We ran LAK ΔSCF on r²SCAN geometries on a Zn atom (with a share of the trapped electrons; neighbours O at 1.83 and 1.87 Å; nearest metal In at 2.59 Å; 2.25 Å from the defect) at an O vacancy (charge 0; the missing O was bonded to 2 In and 1 Zn; nearest metals In at 1.8 Å, Zn at 2.2 Å, In at 2.5 Å, Ga at 3.3 Å and In at 3.6 Å) in low-density amorphous InGaZnO₄ (4.75 g/cm³) (remark: not checked against measurements; a learned potential made the glass; includes a lasting rearrangement of the glass) and found that its core-level Zn 2p binding-energy shift (relative to its element's mean in the defect-free film) is -0.14 eV.